BaSrTl4S4 (space group P2/m) / DD-r2SCANH / calculated bandgap: 2.45 eV
tetragonal MoV8 (space group I4/mmm), (101)-oriented surface, thickness t = 5.6 Å / r2SCAN+SOC / vacuum work function: 3.85 eV
tetragonal La2H5 (space group I41/amd), (110)-oriented surface, thickness t = 3.9 Å / HISS / calculated bandgap: 0.00 eV
rhombohedral Zn3HgS4 (space group R3m), neutral Va(Zn) center (site 6 of 6), 48 atoms per supercell / HSE06 hybrid DFT / calculated widest band gap in the vicinity of the Fermi level: 1.185 eV / calculated energy gap between occupied and unoccupied states: 0.000 eV / largest on-site spin moment: 0.000 μB
tetragonal BiCa2F (space group P4/nmm), (100)-oriented surface, thickness t = 11.6 Å / r2SCAN+D3(BJ)-ATM+SOC / electron affinity (EA): 2.19 eV
monoclinic ZnMg2O3 (space group C2/c) / GAM / E_f: -1.87 eV/atom
tetragonal Al3Cu2Ni (space group P4/mmm) / DFT (PBEsol) / min. optical phonon freq. at Γ (imag. as negative): 121.8 1/cm
Mg2YAg (space group F-43m), (110) surface, 9.9 Å film / r2SCAN+D3(BJ)+SOC / vacuum work function: 3.45 eV